Computed values

- RbNa$_2$PO$_4$ (Pmn2$_1$): r²SCAN volume 14.9 Å³/atom